First-principles data

At the r²SCAN level, the recoil ejection of ZnBr from the surface of surface of amorphous InGaZnO₄, initially bare, where 0.9 O per nm² are each replaced by 2 Br (ZnBr (bridging ligands included) kicked normal to and out of the surface, 2 Zn-O, 1 Zn-Br and 1 Br-Zn bonds to the surface, Zn lying 1.53 Å below the top atom, 1.16 nm² lateral cell, 0 K) (remark: a learned potential made the glass) shows a mean Zn–O anchoring bond length, pre-kick of 1.92 Å, a Zn–Br distance (bond to the surface, before recoil) of 2.60 Å, a Br–Zn distance (bond to the surface, before recoil) of 2.43 Å, a pre-kick Zn-Br bond length in the group of 2.41 Å, a group Bader charge q_Bader before recoil of 0.68 e and a q_Bader of the kicked Zn (before the kick) of 1.18 e.